InAlO3 in R3, Zn substituting for Al (site 2 of 2), 1 in 8 by BEEF-vdW -> substitutional energy 5.62 eV
HfFe4Pt in F-43m, Ta substituting for Hf, 1 in 4 by r2SCAN (remark: doubtful) -> substitutional energy 0.70 eV